Computed values

An O atom (bonded to 2 In, 1 Ga and 1 Zn; 3.07 Å from the defect) at an O vacancy holding one H (charge +1; as H on metal; the missing O was bonded to 1 Ga and 3 Zn; nearest metals Zn at 1.8 Å, Zn at 1.9 Å, Zn at 2.6 Å, Ga at 3.0 Å and In at 3.4 Å) in amorphous InGaZnO4 was studied in HSE06 on r2SCAN geometries (remark: such values missed their lab check; a learned potential made the glass), where its quadrupole coupling C_Q of ¹⁷O equals -1.44 MHz.
the reaction (Cp)* → cyclo[CCHCHCHCH]* + H* on Si-terminated C54-TiSi2(111) was studied in r2SCAN+rVV10//rev-vdW-DF2 (remark: the same calculation in rev-vdW-DF2 missed its lab check; the surface itself rearranges), where its activation barrier from the adsorbed reactant equals 1.08 eV.
Within PBE0-D3(BJ)//ωB97X-D3(BJ), the gas-phase dissociation MoPhCl5 → MoCl5 + Ph (remark: not checked against measurements) is found to have a bond dissociation energy at 0 K of 0.74 eV.
Within LAK on r2SCAN geometries, the P6₃mc phase of ZnO with 1.39% of its zinc atoms replaced by silicon (5.9×10²⁰ cm⁻³) (periodic array of neutral dopants, at the undoped r2SCAN lattice, no spin-orbit coupling) (remark: not checked against measurements) is found to have a Fermi level above the conduction band edge (undoped host with as many electrons in rigid bands) of 1.181 eV and a density of states at the Fermi level (undoped host with as many electrons in rigid bands) of 2e+21 per eV per cm³.
Within r2SCAN-D4//ωB97X-D3(BJ), the reaction SiF₂I₂(g) + e⁻ → SiFI₂⁻(g) + F(g) (remark: not checked against measurements) is found to have a thermochemical threshold energy at 0 K of 3.37 eV.
Within DFT-HSE06, a vacant N site next to a B substitutional on Si (Va(N)–B(Si)) in beta-silicon nitride (No. 176) (charge +1, spin 1/2, on the N site with 3 Si at a mean 1.73 Å, about Cs symmetry, nucleus: Si with 4 N at 1.72 to 1.75 Å, 2.98 Å from the atom with the most spin, mean of 2 alike) (remark: this charge is never the stable one; the isotropic part lacks core polarization) is found to have an isotropic ²⁹Si hyperfine coupling a of -7.64 MHz and an axial ²⁹Si hyperfine coupling b (A∥ = a + 2b) of -0.49 MHz.
Within ωB97M-V/SMD//B3LYP-D4, splitting of Si(OH)F₂–CH₃ (a cluster mimicking low-k organosilica) at the Si–C bond by HF₂⁻ under aqueous conditions (3 further explicit waters, etchant at 1 mol/L, an alternative to the lowest path found, associative path) (remark: this method missed its lab check) is found to have a Gibbs energy barrier at 25 °C (largest rise from the reactants or any minimum reached first) of 137.7 kJ/mol.
the dissociative attachment process e + N₂H₂ → H⁻ + N₂H in the gas phase (parent molecule: diazene) was studied in PBE0-D3(BJ)//ωB97X-D3(BJ) (remark: not checked against measurements), where its thermochemical threshold energy at 0 K equals 1.92 eV.
An S atom (bonded to 3 Mo at 2.39 Å; 2.8 Å from the defect's centre; 1.5 Å into the monolayer MoS2 from the interface) at an O dangling bond (backed by one Si) (charge -1; 0.7 Å into the amorphous SiO2 from the interface) in a stack of a-SiO₂/1L-MoS₂ heterostructure was studied in PBEsol ΔSCF on HSE06+D3(BJ) geometries (remark: atoms' shifts narrowly missed their lab check; one small model of the interface), where its core-level S 2p binding-energy shift (relative to the same atom without the defect) equals -0.61 eV, its initial-state part of the S 2p shift (relative to the same atom without the defect) equals -0.57 eV and its final-state (screening) part of the S 2p shift (relative to the same atom without the defect) equals -0.04 eV.
Within RPBE ΔSCF on r2SCAN+rVV10 geometries, a C atom (bonded to 3 H and C; one of 2 alike) of gaseous diethoxy(methyl)silane (SiHMe(OEt)2) (isolated molecule) is found to have a core-level C 1s binding energy (from the vacuum level, calibrated to one measured line) of 290.58 eV and a core-level C 1s binding-energy shift (relative to C bonded to 4 H in gaseous CH4) of -0.26 eV.
Within PBE0-D3(BJ), gaseous Hf(OMe)3(OSiMe3) is found to have a shortest Hf-O distance (centre to ligand) of 1.913 Å, a longest Hf-O distance (centre to ligand) of 1.937 Å, an intrinsic atomic orbital charge on the central Hf of 1.59 e and a Bader charge on the central Hf of 2.69 e.
The reaction Si-F + HBr → Si-Br + HF of one molecule with one Si-F bond in fluorosilicate glass (SiOF) with 7% F (modelled as Si36F8O68) (at one 1.59 Å bond picked for a low transition state, with the attacked Si bonded to 1 F and 3 O, and the leaving F to 1 Si) was studied in rev-vdW-DF2 on r2SCAN+rVV10 geometries (remark: barely checked against measurements; the glass is a bond-switching model; probably about 0.2 eV too low, to judge by coupled cluster on molecules), where its transition-state energy (relative to the free gas and the empty glass) equals 1.30 eV and its activation barrier (from the molecule's lowest state beside the bond) equals 1.49 eV.